Calculated properties

| compound | system | method | remark | common logarithm of the fraction of sites occupied by the intact molecule at equilibrium at 250 °C, disregarding reactions |
|---|---|---|---|---|
| clean (0001) surface of ruthenium | Hf(NO3)4 adsorbed on a full inhibitor layer of (dimethylamino)trimethylsilane (bound by SiMe3(NMe2) → SiC5H14N* + ½ H2; 1.9 per nm²), supercell area 1.57 nm², p_gas = 10 Pa | transition-state theory on optB88-vdW//r2SCAN+rVV10 | not checked against measurements; it binds more strongly between the inhibitors; the adsorbed precursor is ionized, so this holds only at about one per cell; with estimated vibrations | -6.0 |